{"compound": "Cs2AuInCl6", "space_group": "No. 31", "method": "PBE", "ΔHf [eV atom⁻¹]": -1.26}
{"compound": "Ti2Mo2CN3", "space_group": "No. 156", "method": "PBE", "lattice constant a [Å]": 2.889, "c-axis lattice parameter [Å]": 11.17, "density [g/cm³]": 7.026, "mean NN distance [Å]": 2.160, "minimum first-shell distance around N [Å]": 2.142, "distance from N to its farthest first-shell neighbor [Å]": 2.215}
{"compound": "HfZrO4 (HZO)", "space_group": "No. 12", "system": "ordered C2/m structure with 75% unlike-atom pairs", "method": "WC", "remark": "doubtful: it includes the strain energy of another functional's geometry", "E − E(C2/m order, 25% unlike pairs) [meV per atom]": 0.447}
{"compound": "WTi3O8", "space_group": "No. 21", "system": "-3% biaxial strain parallel to (010)", "method": "PW91", "calculated bandgap [eV]": 0.00}